Relaxed structures from a DFT study of Nb on B's site in Al7BN8 (Cm)

They can include metastable forms and reference structures, such as a clean host or a free molecule. Learned potentials proposed many of the starting structures, and made any amorphous part.

A periodic cell (Al105B14N120Nb, charge +1, atomic moments summing to 0.8 μB), relaxed in r2SCAN with forces of up to 0.13 eV/Å left:
240
Lattice="9.7746 -9.1373 5.2844 -9.7746 -9.1373 -5.2844 4.8652 -9.1373 -10.5552" pbc="T T T"
N -1.74 -19.979 -13.268
N -1.748 -16.567 -13.281
Al 0.051 -22.883 -13.132
Al -4.889 -16.701 -13.15
Al 0.051 -13.664 -13.133
N 0.824 -21.359 -12.27
N 0.478 -18.273 -12.265
N -4.241 -15.222 -12.275
N 0.822 -15.188 -12.271
Al -2.407 -15.105 -12.272
Nb -2.192 -18.255 -12.246
N 2.969 -21.331 -10.668
N 2.968 -15.218 -10.668
N -1.923 -12.179 -10.679
Al -4.912 -15.23 -10.555
Al -0.026 -12.175 -10.552
N 3.113 -24.367 -10.528
Al 0.114 -21.331 -10.521
Al 4.864 -21.323 -10.547
N 3.071 -18.274 -10.532
N -1.772 -15.244 -10.539
Al 0.115 -15.218 -10.521
Al 4.864 -15.225 -10.546
N 3.115 -12.181 -10.527
Al 4.857 -9.137 -10.55
Al 0.071 -18.274 -10.427
N -1.84 -18.284 -10.302
N 5.48 -25.907 -9.632
Al 2.472 -22.882 -9.635
N 5.484 -22.82 -9.629
N 0.626 -19.806 -9.6
Al 2.503 -19.787 -9.62
N 5.462 -19.818 -9.629
Al 2.503 -16.763 -9.62
N -4.293 -16.726 -9.619
N 0.626 -16.742 -9.6
N 5.462 -16.731 -9.629
N -4.28 -13.738 -9.642
Al -2.401 -13.725 -9.639
N 0.59 -13.672 -9.627
Al 2.473 -13.666 -9.635
N 5.485 -13.728 -9.628
N 0.588 -10.682 -9.633
Al 2.462 -10.692 -9.646
N 5.483 -10.639 -9.63
Al -2.422 -16.652 -9.516
Al 4.935 -22.842 -7.854
Al -4.824 -13.702 -7.864
Al 4.936 -13.704 -7.853
Al -4.819 -10.675 -7.867
Al 4.89 -10.703 -7.864
Al 0.058 -10.646 -7.854
N 3.022 -22.969 -7.795
N 7.911 -22.646 -7.797
N 7.902 -19.907 -7.795
Al 0.069 -19.823 -7.821
Al 4.941 -19.782 -7.844
Al 9.821 -19.8 -7.847
N 3.027 -19.673 -7.782
N 3.027 -16.876 -7.782
Al 4.941 -16.765 -7.844
Al 0.07 -16.728 -7.82
Al 9.821 -16.749 -7.847
N 7.902 -16.642 -7.795
N 7.91 -13.902 -7.796
N -1.857 -13.836 -7.795
Al 0.059 -13.715 -7.846
N 3.022 -13.58 -7.794
N -6.737 -10.791 -7.807
N 2.997 -10.797 -7.801
N -1.858 -10.534 -7.801
N 2.995 -7.476 -7.802
N -1.85 -16.6 -7.729
N 0.652 -21.333 -6.973
Al 2.491 -21.325 -6.969
N 5.692 -21.314 -7.01
B 7.326 -21.292 -7.002
N 10.417 -21.305 -6.98
N 0.808 -18.275 -7.002
B 2.443 -18.275 -6.982
N 5.527 -18.274 -6.984
Al 7.365 -18.275 -6.972
N 10.578 -18.274 -7.002
B 7.326 -15.256 -7.001
N -4.075 -15.228 -7.005
B -2.439 -15.224 -6.962
N 0.653 -15.217 -6.973
Al 2.492 -15.225 -6.969
N 5.692 -15.234 -7.01
N 10.417 -15.243 -6.981
Al 7.369 -12.301 -6.987
B -7.319 -12.207 -7.021
N -4.23 -12.19 -7.011
Al -2.392 -12.184 -6.987
N 0.803 -12.182 -7.009
B 2.427 -12.181 -6.996
N 5.534 -12.185 -6.99
N -4.07 -9.137 -7.029
B -2.437 -9.137 -7.009
N 0.649 -9.137 -6.992
Al 2.487 -9.137 -6.977
N 5.504 -9.131 -6.996
N -6.786 -12.22 -5.457
N 2.968 -18.274 -5.392
N 12.735 -18.274 -5.382
N -1.917 -15.221 -5.374
N 7.851 -15.235 -5.394
N 2.962 -12.174 -5.399
N -1.898 -9.137 -5.413
N 2.963 -6.1 -5.398
Al 5.006 -21.321 -5.251
Al 4.868 -18.274 -5.27
Al -0.016 -15.225 -5.261
Al 5.006 -15.228 -5.252
Al 9.748 -15.236 -5.268
Al -4.885 -12.193 -5.3
N -1.755 -12.194 -5.261
Al 0.116 -12.189 -5.254
Al 4.861 -12.181 -5.271
N 8.002 -12.173 -5.252
N -6.637 -9.138 -5.254
Al -4.746 -9.137 -5.275
Al -0.006 -9.137 -5.279
Al 0.115 -6.085 -5.254
N 3.131 -21.325 -5.248
Al 0.12 -18.275 -5.24
N 8.005 -18.275 -5.249
Al 9.878 -18.275 -5.249
N 3.13 -15.224 -5.248
N 3.075 -9.136 -5.23
Al 4.928 -9.134 -5.201
Al -7.285 -10.697 -4.472
Al -7.289 -7.576 -4.486
N 0.607 -19.825 -4.35
Al 2.488 -19.833 -4.364
N 5.49 -19.772 -4.357
Al 7.369 -19.763 -4.359
Al -2.398 -16.783 -4.35
N 5.489 -16.776 -4.357
Al 7.369 -16.787 -4.358
N 0.607 -16.724 -4.35
Al 2.488 -16.716 -4.364
Al 12.235 -16.719 -4.363
N -4.285 -13.678 -4.353
Al -2.4 -13.671 -4.355
N 0.606 -13.728 -4.351
Al 2.484 -13.732 -4.37
N 5.493 -13.674 -4.358
Al 7.372 -13.689 -4.355
N -4.234 -10.688 -4.403
Al -2.365 -10.689 -4.395
Al 2.456 -10.634 -4.35
N -4.236 -7.585 -4.403
Al -2.366 -7.584 -4.396
Al 2.484 -4.541 -4.369
N 10.362 -16.729 -4.349
N 10.364 -13.74 -4.342
N 5.477 -10.685 -4.335
N 0.578 -10.639 -4.345
N 0.578 -7.635 -4.345
Al 2.456 -7.639 -4.35
N 0.606 -4.546 -4.35
Al 7.348 -10.767 -4.231
Al 0.072 -16.763 -2.573
Al 9.833 -16.765 -2.57
Al 4.955 -16.736 -2.583
Al 0.069 -13.692 -2.577
Al 4.951 -13.709 -2.58
Al 9.832 -13.697 -2.562
Al -4.713 -10.75 -2.635
Al 0.042 -10.666 -2.567
Al 4.929 -10.65 -2.553
Al 0.042 -7.607 -2.567
Al 4.931 -7.623 -2.552
Al -4.71 -7.524 -2.635
Al 0.069 -4.581 -2.576
N -1.844 -16.879 -2.511
N 7.917 -16.878 -2.516
N 3.037 -16.621 -2.522
N 3.032 -13.814 -2.535
N -1.846 -13.581 -2.514
N 7.917 -13.577 -2.51
N -1.894 -10.776 -2.514
N 3.019 -10.53 -2.514
N 3.019 -7.743 -2.514
N -1.895 -7.497 -2.515
N -1.847 -4.693 -2.513
N 3.032 -4.459 -2.534
N 7.923 -10.814 -2.444
N 0.664 -18.274 -1.706
Al 2.505 -18.276 -1.717
Al -2.385 -15.234 -1.7
N 0.82 -15.223 -1.737
B 2.455 -15.203 -1.739
N 5.544 -15.221 -1.727
Al 7.383 -15.228 -1.703
N 10.577 -15.23 -1.724
B 12.2 -15.229 -1.712
B -2.426 -12.213 -1.7
N 0.644 -12.177 -1.712
Al 2.486 -12.177 -1.702
N 5.699 -12.183 -1.721
B 7.335 -12.188 -1.677
Al -2.441 -9.137 -1.698
N 0.797 -9.137 -1.729
B 2.434 -9.137 -1.71
N 5.536 -9.137 -1.704
Al 7.378 -9.138 -1.665
B -2.426 -6.06 -1.7
N 0.643 -6.097 -1.711
Al 2.486 -6.096 -1.702
N 0.821 -3.05 -1.736
Al -2.384 -3.039 -1.698
N 2.988 -15.189 -0.176
N 7.857 -12.191 -0.089
N 2.97 -9.137 -0.119
Al 0.118 -15.219 0.017
Al 4.889 -15.217 -0.017
N 8.019 -15.217 0.024
N 3.129 -12.168 0.021
Al 5.006 -12.179 0.033
Al 9.758 -12.188 0.024
Al 0.104 -9.137 0.024
Al 4.872 -9.137 0.015
N 3.129 -6.106 0.022
Al 5.006 -6.095 0.033
Al 0.121 -3.052 0.019
N 8.018 -9.137 0.052
Al 2.499 -13.656 0.905
N 5.489 -13.733 0.931
Al 7.375 -13.74 0.929
Al 2.484 -10.683 0.917
N 5.494 -10.633 0.932
Al 7.376 -10.629 0.935
Al 2.484 -7.59 0.917
N 5.495 -7.641 0.932
Al 2.5 -4.617 0.907
Al 9.847 -10.649 2.712
N 7.931 -10.532 2.774
B 7.343 -9.137 3.572

A periodic cell (Al42B5N48Nb, charge +2), relaxed in HSE06:
96
Lattice="9.7657 0 0.0055 4.8829 -9.1373 0.0027 -0.0177 0 -10.5579" pbc="T T T"
Al 5.003 -6.08 -10.548
N 12.901 -6.097 -10.539
Al 9.885 -3.06 -10.546
N 8.019 -3.042 -10.542
N 3.119 -0.001 -10.515
Al 5.007 -0.001 -10.548
Al 7.355 -7.58 -9.761
Al 2.473 -1.56 -9.763
N 10.385 -7.584 -9.671
Al 12.254 -7.59 -9.688
Al 2.483 -4.627 -9.653
N 5.501 -1.555 -9.674
Al 7.371 -1.55 -9.691
N 5.485 -7.635 -9.631
N 10.369 -4.595 -9.624
N 5.487 -4.544 -9.627
Al 7.366 -4.512 -9.65
N 10.368 -1.504 -9.629
Al 4.853 -7.549 -7.893
N 8.005 -7.497 -7.933
Al 9.955 -7.544 -7.899
Al 4.945 -4.595 -7.86
Al 9.828 -4.545 -7.857
N 3.122 -1.641 -7.935
Al 5.072 -1.595 -7.902
Al 9.735 -1.591 -7.891
N 12.727 -7.498 -7.802
N 3.033 -4.764 -7.798
N 7.916 -4.376 -7.794
N 7.842 -1.64 -7.806
N 5.538 -6.109 -6.997
N 10.596 -6.059 -6.993
B 12.213 -6.087 -6.988
Al 7.367 -5.959 -6.97
Al 2.484 -3.18 -6.974
N 5.713 -3.08 -6.996
B 7.33 -3.051 -6.99
N 10.421 -3.03 -6.994
N 0.658 -0.002 -7.018
Nb 2.604 0 -7.019
N 5.403 -0.001 -6.99
Al 7.327 -0.001 -6.976
N 12.747 -6.096 -5.406
N 7.865 -3.043 -5.409
Al 4.876 -6.093 -5.273
N 8.007 -6.099 -5.257
N 3.124 -3.04 -5.259
Al 9.759 -3.046 -5.27
Al 9.893 -6.08 -5.243
Al 5.01 -3.059 -5.246
Al 0.034 -0.001 -5.187
Al 4.983 -0.001 -5.172
N 7.946 -0.001 -5.246
N 3.05 -0.001 -5.134
Al 2.498 -4.552 -4.361
N 5.5 -4.604 -4.361
Al 7.381 -4.587 -4.358
N 10.383 -4.534 -4.358
N 5.49 -7.597 -4.35
N 10.391 -7.608 -4.33
Al 12.262 -7.624 -4.338
Al 2.48 -1.631 -4.25
N 5.509 -1.53 -4.333
Al 7.38 -1.515 -4.34
N 10.373 -1.542 -4.347
Al 7.363 -7.508 -4.247
Al 4.955 -7.624 -2.557
Al 9.856 -7.591 -2.55
Al 4.966 -4.563 -2.581
Al 9.848 -4.576 -2.578
Al 4.973 -1.548 -2.553
Al 9.838 -1.515 -2.553
N 12.811 -7.748 -2.509
N 7.935 -7.46 -2.464
N 7.93 -4.696 -2.528
N 3.047 -4.443 -2.53
N 3.052 -1.679 -2.467
N 7.929 -1.391 -2.511
N 5.722 -6.089 -1.737
B 7.353 -6.062 -1.714
N 10.444 -6.077 -1.712
Al 12.279 -6.088 -1.704
B 2.47 -3.077 -1.717
N 5.561 -3.061 -1.715
Al 7.396 -3.051 -1.707
N 10.605 -3.049 -1.734
N 0.679 0 -1.714
Al 2.514 -0.001 -1.701
N 5.717 0 -1.741
B 7.349 -0.001 -1.727
N 7.872 -6.046 -0.152
N 2.989 -3.094 -0.155
N 7.878 -0.001 -0.138
Al 9.773 -6.074 -0.011
Al 4.891 -3.066 -0.014
Al 0.005 -0.001 -0.008

A periodic cell (Al42B5N48Nb, charge +1, net moment 1 μB), relaxed in HSE06:
96
Lattice="9.7657 0 0.0055 4.8829 -9.1373 0.0027 -0.0177 0 -10.5579" pbc="T T T"
Al 5 -6.08 -10.544
N 12.899 -6.092 -10.541
Al 9.886 -3.057 -10.54
N 8.018 -3.046 -10.544
N 3.117 -0.003 -10.515
Al 5.006 -0.002 -10.546
Al 7.351 -7.574 -9.755
N 10.4 -7.585 -9.683
Al 12.265 -7.589 -9.683
Al 2.474 -1.566 -9.739
N 5.519 -1.553 -9.685
Al 7.382 -1.55 -9.684
N 5.475 -7.632 -9.632
Al 2.483 -4.623 -9.648
N 10.368 -4.597 -9.625
N 5.486 -4.541 -9.627
Al 7.367 -4.515 -9.647
N 10.362 -1.504 -9.627
N 8.03 -7.435 -7.998
N 3.155 -1.7 -7.984
Al 4.871 -7.579 -7.867
Al 9.935 -7.527 -7.913
Al 4.941 -4.595 -7.857
Al 9.826 -4.539 -7.855
Al 5.047 -1.611 -7.915
Al 9.761 -1.553 -7.864
N 12.724 -7.498 -7.802
N 3.03 -4.771 -7.795
N 7.915 -4.367 -7.794
N 7.844 -1.639 -7.804
N 5.508 -9.132 -7.003
Nb 7.589 -9.113 -6.97
N 10.249 -9.136 -6.99
N 5.539 -6.104 -6.999
N 10.6 -6.056 -6.993
B 12.214 -6.088 -6.995
Al 7.372 -5.974 -6.995
Al 2.49 -3.157 -6.997
N 5.72 -3.081 -6.997
B 7.332 -3.048 -6.998
N 10.422 -3.03 -6.995
Al 7.315 -0.001 -6.977
N 12.751 -6.099 -5.405
N 7.868 -3.045 -5.407
Al 4.88 -6.098 -5.278
N 8.003 -6.11 -5.265
Al 5.007 -3.057 -5.252
N 3.12 -3.039 -5.264
Al 9.762 -3.044 -5.275
Al 9.89 -6.085 -5.249
Al 0.039 0.001 -5.219
Al 4.968 -0.002 -5.156
N 7.934 -0.002 -5.243
N 3.052 -0.014 -5.039
Al 2.497 -4.553 -4.372
N 5.498 -4.603 -4.364
Al 7.38 -4.592 -4.37
N 10.38 -4.539 -4.361
N 5.48 -7.597 -4.342
N 10.396 -7.605 -4.326
Al 12.265 -7.626 -4.339
N 5.515 -1.536 -4.329
Al 7.383 -1.517 -4.341
N 10.358 -1.544 -4.341
Al 7.356 -7.519 -4.243
Al 2.468 -1.633 -4.245
Al 4.952 -7.626 -2.556
Al 9.851 -7.589 -2.55
Al 4.963 -4.566 -2.585
Al 9.847 -4.575 -2.582
Al 4.968 -1.552 -2.554
Al 9.834 -1.515 -2.553
N 12.808 -7.749 -2.505
N 7.931 -7.453 -2.458
N 7.928 -4.693 -2.537
N 3.046 -4.449 -2.538
N 3.047 -1.691 -2.46
N 7.925 -1.391 -2.507
N 5.717 -6.088 -1.736
B 7.354 -6.064 -1.713
N 10.441 -6.075 -1.713
Al 12.277 -6.088 -1.704
B 2.472 -3.075 -1.713
N 5.559 -3.065 -1.715
Al 7.394 -3.052 -1.707
N 10.6 -3.051 -1.732
N 0.679 -0.001 -1.713
Al 2.515 -0.005 -1.697
N 5.712 -0.001 -1.743
B 7.348 -0.002 -1.723
N 7.868 -6.041 -0.166
N 2.986 -3.097 -0.164
N 7.884 -0.001 -0.14
Al 9.77 -6.077 -0.01
Al 4.888 -3.061 -0.012
Al 0.011 -0.001 -0.002

A periodic cell (Al42B5N48Nb, net moment 2 μB), relaxed in HSE06:
96
Lattice="9.7657 0 0.0055 4.8829 -9.1373 0.0027 -0.0177 0 -10.5579" pbc="T T T"
Al 0 -0.001 -10.556
Al 4.998 -6.079 -10.542
N 12.897 -6.09 -10.54
Al 9.881 -3.06 -10.539
N 8.014 -3.049 -10.543
N 3.113 -0.001 -10.506
Al 5.004 -0.001 -10.541
Al 7.353 -7.563 -9.733
N 10.411 -7.587 -9.689
Al 12.27 -7.589 -9.675
Al 2.471 -1.576 -9.735
N 5.528 -1.552 -9.692
Al 7.387 -1.55 -9.678
N 5.475 -7.627 -9.635
Al 2.481 -4.621 -9.643
N 10.364 -4.6 -9.623
N 5.482 -4.539 -9.626
Al 7.365 -4.518 -9.64
N 10.358 -1.512 -9.633
N 8.055 -7.347 -8.021
N 3.173 -1.792 -8.024
Al 4.883 -7.601 -7.858
Al 9.921 -7.524 -7.917
Al 4.934 -4.595 -7.853
Al 9.818 -4.545 -7.85
Al 5.038 -1.615 -7.919
Al 9.766 -1.539 -7.856
N 12.725 -7.496 -7.802
N 3.025 -4.786 -7.792
N 7.909 -4.354 -7.788
N 7.841 -1.642 -7.804
N 5.532 -6.102 -6.998
N 10.606 -6.057 -6.992
B 12.214 -6.094 -7
Al 7.367 -5.971 -6.996
Al 2.485 -3.168 -6.999
N 5.723 -3.082 -6.995
B 7.331 -3.044 -7.003
N 10.415 -3.037 -6.996
N 0.581 -0.001 -7.012
Nb 2.791 -0.001 -7.031
N 5.372 -0.001 -6.994
Al 7.319 -0.001 -6.971
N 12.753 -6.097 -5.4
N 7.871 -3.043 -5.403
Al 4.88 -6.099 -5.278
N 7.999 -6.105 -5.259
Al 9.886 -6.09 -5.252
N 3.116 -3.035 -5.262
Al 5.003 -3.049 -5.255
Al 9.763 -3.041 -5.276
Al 0.057 -0.001 -5.243
Al 4.936 -0.001 -5.151
N 7.937 -0.001 -5.235
N 3.074 -0.001 -4.97
N 5.496 -4.599 -4.365
Al 7.378 -4.59 -4.372
Al 2.496 -4.549 -4.375
N 10.379 -4.54 -4.362
N 5.472 -7.594 -4.341
N 10.405 -7.6 -4.324
Al 12.268 -7.627 -4.34
Al 7.354 -7.538 -4.25
Al 2.471 -1.602 -4.253
N 5.523 -1.539 -4.327
Al 7.385 -1.512 -4.343
N 10.355 -1.545 -4.338
Al 4.952 -7.626 -2.559
Al 9.846 -7.587 -2.556
Al 4.961 -4.565 -2.588
Al 9.844 -4.574 -2.585
Al 4.963 -1.552 -2.559
Al 9.836 -1.514 -2.556
N 12.807 -7.751 -2.499
N 7.927 -4.685 -2.538
N 3.044 -4.454 -2.541
N 3.043 -1.699 -2.453
N 7.925 -1.388 -2.501
N 7.926 -7.44 -2.45
N 5.712 -6.085 -1.735
B 7.356 -6.068 -1.71
N 10.439 -6.074 -1.712
Al 12.275 -6.089 -1.703
B 2.473 -3.072 -1.713
N 5.556 -3.065 -1.715
Al 7.392 -3.05 -1.706
N 10.595 -3.053 -1.732
N 0.679 0 -1.713
Al 2.516 -0.001 -1.696
N 5.707 0 -1.742
B 7.35 -0.001 -1.72
N 7.865 -6.037 -0.172
N 2.982 -3.103 -0.174
N 7.89 -0.001 -0.138
Al 9.766 -6.082 -0.007
Al 4.884 -3.057 -0.01

A periodic cell (Al42B5N48Nb, charge -1, net moment 3 μB), relaxed in HSE06:
96
Lattice="9.7657 0 0.0055 4.8829 -9.1373 0.0027 -0.0177 0 -10.5579" pbc="T T T"
Al 0.004 -0.001 -10.556
Al 5.006 -6.077 -10.539
N 12.899 -6.081 -10.536
N 8.016 -3.058 -10.539
Al 9.888 -3.064 -10.537
Al 5.015 -0.001 -10.55
Al 7.361 -7.624 -9.687
N 10.427 -7.592 -9.692
Al 12.28 -7.587 -9.673
Al 7.396 -1.553 -9.676
Al 2.478 -1.516 -9.692
N 5.543 -1.547 -9.695
N 5.464 -7.625 -9.639
Al 2.481 -4.605 -9.64
N 10.359 -4.608 -9.621
N 5.477 -4.532 -9.624
Al 7.364 -4.534 -9.637
N 10.347 -1.515 -9.637
N 8.099 -7.245 -8.046
N 3.215 -1.893 -8.049
Al 4.887 -7.605 -7.859
Al 9.92 -7.523 -7.919
Al 4.932 -4.588 -7.85
Al 5.037 -1.617 -7.922
Al 9.77 -1.536 -7.857
N 12.728 -7.496 -7.798
N 3.025 -4.805 -7.787
Al 9.814 -4.552 -7.847
N 7.908 -4.334 -7.782
N 7.843 -1.642 -7.802
Nb 2.751 -0.003 -7.114
N 5.535 -6.099 -6.997
N 10.616 -6.059 -6.987
B 12.217 -6.101 -7.004
Al 7.374 -5.956 -6.992
Al 2.491 -3.185 -6.996
N 5.732 -3.08 -6.991
B 7.334 -3.039 -7.007
N 10.418 -3.04 -6.995
N 0.539 -0.002 -6.998
N 5.382 -0.001 -6.997
Al 7.324 -0.001 -6.968
N 12.757 -6.101 -5.392
N 7.874 -3.038 -5.395
Al 4.881 -6.098 -5.277
N 7.998 -6.09 -5.252
Al 9.883 -6.092 -5.254
N 3.115 -3.048 -5.256
Al 5 -3.047 -5.258
Al 9.764 -3.041 -5.274
Al 0.054 -0.001 -5.233
Al 4.907 -0.001 -5.162
N 7.933 -0.001 -5.225
N 3.073 0 -4.93
Al 2.496 -4.555 -4.368
N 5.496 -4.595 -4.361
Al 7.378 -4.583 -4.364
N 10.379 -4.543 -4.359
N 5.47 -7.59 -4.338
N 10.403 -7.6 -4.328
Al 12.263 -7.628 -4.337
Al 7.358 -7.542 -4.261
Al 2.475 -1.597 -4.264
N 5.52 -1.538 -4.331
Al 7.381 -1.511 -4.34
N 10.353 -1.549 -4.336
Al 4.953 -7.622 -2.558
Al 9.836 -7.588 -2.562
Al 4.956 -4.563 -2.584
Al 9.839 -4.576 -2.581
Al 4.953 -1.55 -2.565
Al 9.837 -1.517 -2.556
N 12.808 -7.749 -2.496
N 7.918 -7.421 -2.46
N 7.925 -4.675 -2.534
N 3.042 -4.464 -2.537
N 3.035 -1.717 -2.463
N 7.926 -1.39 -2.499
N 5.716 0 -1.752
N 5.706 -6.082 -1.736
B 7.355 -6.075 -1.702
N 10.433 -6.078 -1.708
Al 12.271 -6.091 -1.696
B 2.472 -3.064 -1.706
N 5.55 -3.061 -1.711
N 10.589 -3.057 -1.734
Al 7.388 -3.048 -1.698
N 0.68 0 -1.719
Al 2.521 0 -1.729
B 7.351 -0.001 -1.722
N 7.85 -6.056 -0.172
N 2.967 -3.084 -0.176
N 7.896 -0.001 -0.142
Al 9.749 -6.097 0.001
Al 4.867 -3.044 -0.001
N 3.162 -0.001 -0.015

A periodic cell (Al42B5N48Nb, charge -2, net moment 2 μB), relaxed in HSE06 with forces of up to 0.12 eV/Å left:
96
Lattice="9.7657 0 0.0055 4.8829 -9.1373 0.0027 -0.0177 0 -10.5579" pbc="T T T"
Al 4.885 -3.051 -10.551
Al 5.043 -0.007 -10.551
N 12.888 -6.158 -10.506
Al 4.987 -6.094 -10.525
Al 9.767 -6.101 -10.548
Al 9.869 -3.057 -10.522
N 8.005 -2.992 -10.509
N 3.135 -0.007 -10.506
Al 9.688 -0.008 -10.498
Al 7.368 -7.57 -9.722
N 10.432 -7.599 -9.685
Al 2.487 -1.583 -9.725
N 5.549 -1.552 -9.689
Al 12.33 -7.767 -9.58
N 5.503 -7.623 -9.637
Al 2.483 -4.663 -9.628
N 10.361 -4.606 -9.616
N 5.48 -4.546 -9.619
Al 7.368 -4.488 -9.624
N 10.387 -1.53 -9.633
Al 7.446 -1.383 -9.584
N 8.081 -7.372 -8.012
N 3.203 -1.781 -8.016
Al 4.81 -7.648 -7.879
Al 9.968 -7.522 -7.908
Al 5.088 -1.63 -7.911
Al 9.69 -1.502 -7.877
N 3.014 -4.725 -7.778
Al 4.918 -4.621 -7.843
Al 9.803 -4.532 -7.839
N 7.9 -4.426 -7.773
N 12.685 -7.301 -7.678
N 7.797 -1.848 -7.681
Al 7.397 -0.006 -7.172
N 5.515 -6.139 -6.998
Al 7.351 -6.019 -6.99
N 10.576 -6.016 -6.966
B 12.209 -6.028 -6.965
Al 2.468 -3.132 -6.994
N 5.693 -3.138 -6.968
B 7.325 -3.122 -6.966
N 10.398 -3.011 -6.996
N 0.607 -0.006 -6.994
Nb 2.811 -0.008 -7.023
N 5.382 -0.007 -7.007
N 12.746 -6.046 -5.354
N 7.863 -3.104 -5.359
Al 4.868 -6.109 -5.275
Al 9.75 -3.043 -5.273
Al 0.037 -0.007 -5.251
N 7.921 -0.007 -5.315
N 7.976 -6.119 -5.238
Al 9.862 -6.08 -5.245
Al 4.979 -3.071 -5.247
N 3.092 -3.032 -5.241
Al 4.953 -0.007 -5.178
N 3.085 -0.007 -4.949
Al 12.26 -7.628 -4.407
Al 7.377 -1.523 -4.41
N 5.466 -7.606 -4.335
N 10.395 -7.598 -4.343
N 5.479 -4.613 -4.34
Al 7.362 -4.61 -4.335
Al 2.479 -4.541 -4.337
N 10.362 -4.538 -4.338
N 5.512 -1.553 -4.346
N 10.348 -1.546 -4.333
Al 7.342 -7.556 -4.24
Al 2.459 -1.595 -4.243
N 12.796 -7.735 -2.584
Al 4.937 -7.64 -2.554
Al 9.834 -7.593 -2.574
Al 4.95 -4.573 -2.563
Al 9.832 -4.579 -2.561
Al 4.951 -1.558 -2.577
Al 9.82 -1.512 -2.551
N 7.914 -1.416 -2.587
N 7.916 -4.689 -2.502
N 3.033 -4.461 -2.505
N 7.915 -7.44 -2.441
N 3.032 -1.711 -2.444
N 5.673 -0.007 -1.794
B 7.349 -0.007 -1.818
N 5.702 -6.093 -1.722
B 7.355 -6.064 -1.689
N 10.435 -6.088 -1.71
Al 12.274 -6.133 -1.679
B 2.473 -3.088 -1.692
N 5.552 -3.062 -1.713
N 10.585 -3.059 -1.718
Al 7.391 -3.017 -1.682
N 0.668 -0.007 -1.691
Al 2.504 -0.007 -1.677
N 7.848 -0.007 -0.381
N 7.875 -6.031 -0.158
N 2.993 -3.121 -0.161

A periodic cell (Al42B5N48Nb, charge -4, net moment 4 μB), relaxed in HSE06 with forces of up to 0.14 eV/Å left:
96
Lattice="9.7657 0 0.0055 4.8829 -9.1373 0.0027 -0.0177 0 -10.5579" pbc="T T T"
Al -0.006 -0.007 -10.554
Al 9.871 -9.131 -10.544
Al 4.981 -6.094 -10.526
Al 9.716 -6.097 -10.548
N 12.87 -6.07 -10.503
N 10.4 -7.592 -9.664
Al 7.353 -4.54 -9.69
Al 7.401 -1.555 -9.743
Al 2.472 -1.536 -9.697
N 5.55 -1.541 -9.72
Al 7.356 -7.66 -9.615
N 5.451 -7.635 -9.617
Al 12.254 -7.571 -9.628
Al 2.48 -4.575 -9.611
N 10.358 -4.603 -9.616
N 5.458 -4.537 -9.634
N 10.338 -1.531 -9.642
N 3.253 -2.023 -8.129
N 8.086 -7.234 -7.984
Al 9.883 -7.545 -7.884
Al 4.903 -4.576 -7.852
N 7.892 -4.35 -7.855
Al 5.036 -1.634 -7.947
N 7.836 -1.633 -7.882
Al 9.762 -1.553 -7.852
Al 4.874 -7.599 -7.839
N 12.715 -7.498 -7.767
N 3.002 -4.82 -7.756
Al 9.797 -4.565 -7.842
B 7.34 -3.049 -7.075
Nb 2.729 -0.13 -7.106
N 5.523 -6.084 -6.994
N 10.605 -6.077 -6.972
B 12.211 -6.112 -6.983
Al 7.371 -5.938 -6.958
Al 2.475 -3.149 -6.955
N 5.721 -3.089 -7.026
N 10.395 -3.062 -6.978
N 0.472 -0.003 -7.006
N 5.393 -0.028 -6.994
Al 7.342 -0.041 -6.948
N 7.846 -3.029 -5.609
N 12.771 -6.122 -5.371
Al 4.901 -6.089 -5.26
Al 5.041 -3.054 -5.261
Al 9.875 -6.087 -5.237
N 8 -6.017 -5.209
N 3.153 -3.087 -5.232
Al 9.704 -3.045 -5.231
N 7.927 -0.052 -5.188
Al 0.05 -0.009 -5.233
Al 4.937 -0.013 -5.146
N 8.013 -9.093 -4.855
N 5.526 -4.595 -4.352
N 10.403 -4.557 -4.354
Al 12.272 -7.656 -4.319
N 5.471 -7.593 -4.331
N 10.416 -7.595 -4.318
Al 7.37 -7.506 -4.257
Al 2.508 -4.569 -4.347
Al 7.447 -4.435 -4.265
Al 7.448 -1.654 -4.254
Al 2.492 -1.578 -4.326
N 5.551 -1.551 -4.327
N 10.371 -1.537 -4.347
Al 9.81 -7.571 -2.557
Al 4.995 -4.579 -2.576
Al 9.741 -4.53 -2.598
Al 9.75 -1.573 -2.583
Al 4.975 -1.547 -2.57
N 12.796 -7.678 -2.477
Al 4.937 -7.648 -2.549
N 3.067 -4.467 -2.526
N 3.047 -1.733 -2.48
N 7.899 -7.486 -2.435
N 7.859 -4.905 -2.405
N 7.873 -1.177 -2.389
Al 7.457 -3.052 -1.899
N 10.562 -9.096 -1.73
B 12.224 -9.066 -1.69
B 7.355 -6.154 -1.661
N 5.664 -6.132 -1.705
N 10.409 -6.051 -1.703
Al 12.248 -6.051 -1.678
B 2.483 -3.067 -1.72
N 5.576 -3.061 -1.726
N 10.617 -3.065 -1.727
N 0.659 -0.038 -1.72
Al 2.503 -0.047 -1.739
N 2.983 -3.088 -0.195
N 12.771 -9.081 -0.09
N 7.836 -6.119 -0.113
N 8.026 -3.068 -0.066
Al 9.892 -3.072 0
Al 4.882 -3.041 -0.026
N 3.139 -0.018 -0.01
